pyrite IrO₂, +2% isotropic strain within the (111) plane by PET-OMat-S (machine-learned potential) -> lowest zone-center optical phonon frequency (negative if imaginary) 176.9 cm-1
Ga₆Ti₂C [Fm3̄m] by GGA-PBEsol -> lowest zone-center optical phonon frequency (negative if imaginary) -198.4 cm-1
Cd₆S₃SeTe₂ [P3m1] by Stillinger-Weber (force field) -> lowest zone-center optical phonon frequency (negative if imaginary) 32.17 cm-1
BiLiO₃ [R3̄c], in the LiNbO₃ lattice by SevenNet-0 (machine-learned potential) -> lowest zone-center optical phonon frequency (negative if imaginary) -243.9 cm-1